{"formula": "SnAlMo2Ti4", "sg": "R-3m", "case": "Al_Sn[0], supercell size: 32 atoms, reference: pure elements", "xc": "DFT (PBE)", "formation energy [eV]": -0.25}
{"formula": "MnCs2F6", "sg": "Fm-3m", "xc": "revPBE", "remark": "doubtful: it includes the strain energy of another functional's geometry", "formation energy per atom [eV per atom]": -2.58}
{"formula": "(010)-oriented NiPtSi2 surface", "sg": "Pmc2_1", "case": "17.6 Å slab", "xc": "DFT (PBE)", "mean NN distance [angstrom]": 2.338, "film thickness (nucleus to nucleus) [angstrom]": 16.27, "shortest interatomic distance [angstrom]": 2.287}
{"formula": "Ga6TeSe5", "case": "neutral Se vacancy (site 3 of 3) in a sheet, 36-atom cell", "xc": "AM05", "remark": "doubtful", "valence band maximum below the vacuum level [eV]": 5.12}
{"formula": "(11-20)-oriented millerite-type NiSe surface", "case": "14.8 Å slab", "xc": "DFT (PBEsol)", "work function φ [eV]": 4.95}
{"formula": "Ti2Zr3HfN6", "sg": "Cm", "case": "N_i[0], 36 atoms/cell", "xc": "DFT (PBEsol)", "largest displacement of a host atom [angstrom]": 0.671}
{"formula": "Si5C3", "case": "two-dimensional (2D) nanosheet", "xc": "DFT (PBEsol)", "mean NN distance [angstrom]": 1.855, "thickness between the outermost atoms [angstrom]": 0.000, "lattice parameter a [angstrom]": 6.572, "mean bond length at the C site for 3-fold coordination [angstrom]": 1.833, "mean bond length at the Si site for 3-fold coordination [angstrom]": 1.945}
{"formula": "(100)-oriented Al2GaAs3 surface", "sg": "Imm2", "case": "4.0 Å slab", "xc": "DFT (PBE)", "EA [eV]": 3.70}
{"formula": "ordered ZnS0.5Se0.5", "sg": "R3m", "xc": "SevenNet-l3i5 (machine-learned potential)", "formation energy per atom [eV per atom]": -0.76}
{"formula": "PbSnO2", "sg": "P4mm", "case": "sheet, 5 layers", "xc": "HSE06 hybrid DFT", "theoretical band gap [eV]": 0.00}
{"formula": "ZrSSe", "sg": "P3m1", "case": "sheet, 3 layers", "xc": "DFT-LDA", "remark": "doubtful", "EA [eV]": 5.50}
{"formula": "BiSbTe3", "sg": "R3m", "case": "two-dimensional (2D) nanosheet, 3 ML", "xc": "HSE06@PBE", "remark": "doubtful", "valence band maximum below the vacuum level [eV]": 4.86}
{"formula": "HgCd5Te6", "sg": "P3m1", "case": "V_Cd[0] (site 5 of 5), 36 atoms/cell", "xc": "WC", "remark": "doubtful: the moment doesn't fit the electron count, so bands are partly filled on this k-mesh", "theoretical ε(lowest unoccupied) − ε(highest occupied) [eV]": 0.000}
{"formula": "(10-10)-oriented SnGa surface", "sg": "P6_3/mmc", "case": "7.6 Å slab", "xc": "DFT (PBE)", "surface energy per unit area [J/m^2]": 0.40}
{"formula": "ordered AlP0.5As0.5", "sg": "Cm", "case": "V_Al[0] (site 2 of 6), supercell size: 48 atoms, reference: pure elements", "xc": "DFT (PBEsol)", "formation energy [eV]": 4.32}
{"formula": "Ga2AlP3", "sg": "I-4m2", "case": "(100) surface, 5.8 Å film", "xc": "DFT (PBEsol)", "surface energy per unit area [J/m^2]": 0.97}